Task: estimate the r²SCAN result for Y2CoIr3 intermetallic (R-3m).
Answer: atomic volume 17 A^3/atom

Task: estimate the r²SCAN result for strontium niobium oxide (Sr2NbO4) (I4/mmm).
Answer: atomic volume 15 A^3/atom